First-principles data

## amorphous InGaZnO4 cooled from the melt at 270 K/ps, In atom (neighbours O at 2.11, 2.12, 2.12, 2.17 and 2.21 Å; nearest metal Zn at 3.13 Å; 4.8 Å from the defect) at an O vacancy (charge +1; the missing O was bonded to 1 In, 1 Ga and 2 Zn; nearest metals Ga at 1.9 Å, In at 2.2 Å, Zn at 2.4 Å, Zn at 2.6 Å and Ga at 3.4 Å)
LAK on r2SCAN geometries results
remark: a learned potential made the glass; this form is never the stable one in HSE06
s contribution to the local spin moment in the PAW sphere: 0.001 electrons
on-site p spin magnetisation within the PAW radius: 0.001 electrons
d-orbital spin population in the atom's PAW sphere: 0.001 electrons

## a-Ga-Zn-O (cation ratio Ga:Zn = 1:5), O atom (neighbours Zn at 1.93 Å (which has 3 O), Zn at 1.95 Å (4 O), Zn at 2.00 Å (4 O), Zn at 2.14 Å (5 O); 3.65 Å from the defect) at an O vacancy (charge +1; the missing O was bonded to 5 Zn; nearest metals Zn at 2.2 Å, Zn at 2.2 Å, Zn at 2.3 Å, Zn at 2.4 Å and Zn at 2.7 Å)
r2SCAN meta-GGA results
remark: a learned potential made the glass; it may ionize in a larger cell; this form is never the stable one in HSE06
s contribution to the local spin moment in the PAW sphere: 0.004 electrons
on-site p spin magnetisation within the PAW radius: 0.043 electrons

## amorphous indium gallium zinc oxide with an atomic ratio of In:Ga:Zn = 3:1:2, In atom (neighbours O at 2.12, 2.14, 2.14, 2.14, 2.33 and 2.41 Å; nearest metal In at 3.20 Å; 3.32 Å from the defect) at interstitial H (charge 0; as H on metal; nearest metals Zn at 1.9 Å, In at 2.1 Å, In at 2.4 Å, Zn at 2.8 Å and In at 3.3 Å)
LAK on r2SCAN geometries results
remark: a learned potential made the glass; the structure isn't a minimum in HSE06; this form is never the stable one in HSE06
s contribution to the local spin moment in the PAW sphere: -0.002 electrons
on-site p spin magnetisation within the PAW radius: -0.002 electrons
d-orbital spin population in the atom's PAW sphere: 0.000 electrons

## amorphous Ga2O3 (a-Ga2O3), Ga atom (neighbours O at 1.84, 1.84, 1.86 and 1.90 Å; nearest metal Ga at 3.16 Å; 4.13 Å from the defect) at an O vacancy (charge +1; the missing O was bonded to 4 Ga; nearest metals Ga at 1.7 Å, Ga at 2.1 Å, Ga at 2.2 Å, Ga at 2.3 Å and Ga at 3.3 Å)
r2SCAN meta-GGA results
remark: a learned potential made the glass; this form is never the stable one in HSE06
s contribution to the local spin moment in the PAW sphere: 0.006 electrons
on-site p spin magnetisation within the PAW radius: 0.005 electrons
d-orbital spin population in the atom's PAW sphere: 0.001 electrons

## amorphous indium gallium zinc oxide with an atomic ratio of In:Ga:Zn = 1:3:6, O atom (neighbours Ga at 1.83 Å (which has 4 O), Zn at 1.93 Å (4 O), Zn at 2.01 Å (5 O), Ga at 2.28 Å (5 O); 2.53 Å from the defect) at interstitial H (charge 0; as H on metal; nearest metals Zn at 1.8 Å, Zn at 1.8 Å, Ga at 2.9 Å, Ga at 2.9 Å and Zn at 3.2 Å)
HSE06 on r2SCAN geometries results
remark: a learned potential made the glass; the structure isn't a minimum in HSE06; this form is never the stable one in HSE06
s contribution to the local spin moment in the PAW sphere: 0.004 electrons
on-site p spin magnetisation within the PAW radius: 0.074 electrons

## amorphous indium gallium zinc oxide with an atomic ratio of In:Ga:Zn = 2:1:3, In atom (neighbours O at 2.03, 2.15, 2.16, 2.16 and 2.30 Å; nearest metal Ga at 3.08 Å; 6.15 Å from the defect) at an O vacancy (charge +1; the missing O was bonded to 3 In and 1 Zn; nearest metals In at 2.3 Å, In at 2.4 Å, Zn at 2.5 Å, In at 2.8 Å and Ga at 3.0 Å)
HSE06 on r2SCAN geometries results
remark: a learned potential made the glass; this form is never the stable one in HSE06
s contribution to the local spin moment in the PAW sphere: 0.001 electrons
on-site p spin magnetisation within the PAW radius: -0.001 electrons
d-orbital spin population in the atom's PAW sphere: 0.001 electrons

## amorphous indium gallium zinc oxide with an atomic ratio of In:Ga:Zn = 1:2:1, O atom (neighbours Ga at 1.87 Å (which has 4 O), Ga at 1.91 Å (5 O), Ga at 1.92 Å (5 O); 2.34 Å from the defect) at interstitial H (charge 0; as H on metal; nearest metals Zn at 1.7 Å, Zn at 2.6 Å, Ga at 2.9 Å, Ga at 3.2 Å and Zn at 3.3 Å)
r2SCAN meta-GGA results
remark: a learned potential made the glass; the structure isn't a minimum in HSE06; this form is never the stable one in HSE06
s contribution to the local spin moment in the PAW sphere: 0.003 electrons
on-site p spin magnetisation within the PAW radius: 0.045 electrons

## amorphous In-Ga-Zn oxide (In:Ga:Zn = 1:3:2), O atom (neighbours Ga at 1.92 Å (which has 4 O), Ga at 1.92 Å (3 O), Zn at 2.00 Å (4 O), Zn at 2.03 Å (5 O); 2.89 Å from the defect) at an O vacancy (charge +1; the missing O was bonded to 1 In, 1 Ga and 1 Zn; nearest metals Zn at 1.7 Å, Ga at 1.9 Å, In at 2.6 Å, Ga at 3.0 Å and Ga at 3.0 Å)
HSE06 on r2SCAN geometries results
remark: a learned potential made the glass; this form is never the stable one in HSE06
s contribution to the local spin moment in the PAW sphere: 0.006 electrons
on-site p spin magnetisation within the PAW radius: 0.048 electrons

## a-In-Ga-O (cation ratio In:Ga = 1:1), O atom (neighbours Ga at 1.83 Å (which has 3 O), In at 2.35 Å (7 O), In at 2.38 Å (7 O), In at 2.45 Å (6 O); 2.94 Å from the defect) at an O vacancy (charge +1; the missing O was bonded to 1 In and 2 Ga; nearest metals Ga at 1.7 Å, Ga at 1.8 Å, In at 2.5 Å, In at 3.5 Å and In at 3.8 Å)
LAK on r2SCAN geometries results
remark: a learned potential made the glass; this form is never the stable one in HSE06
s contribution to the local spin moment in the PAW sphere: 0.005 electrons
on-site p spin magnetisation within the PAW radius: 0.116 electrons